DFT results

## gas-phase ligand exchange Hf(N(CH3)2)3Cp + AlH3 → HfH(N(CH3)2)3 + AlH2Cp
ωB97X-D3(BJ) results
Hf–H internuclear separation for the new bond in the first-listed product: 1.90 angstrom
BO_Mayer(Hf–H) of the new bond in product 1: 0.98
q_Hf (Hirshfeld, product 1): 0.61 e
length of the newly formed Al–C bond in the second product: 2.23 angstrom
MBO of the newly formed Al–C bond in product 2: 1.88
Hirshfeld charge on Al in the second product: 0.40 e

## homogeneous gas reaction in which HfH2I2 and BH3 swap ligands to yield HfH3I and BH2I
ωB97X-D3(BJ) results
Hf–H internuclear separation for the new bond in the first-listed product: 1.84 angstrom
BO_Mayer(Hf–H) of the new bond in product 1: 0.97
q_Hf (Hirshfeld, product 1): 0.66 e
length of the newly formed B–I bond in the second product: 2.10 angstrom
MBO of the newly formed B–I bond in product 2: 1.36
Hirshfeld charge on B in the second product: 0.12 e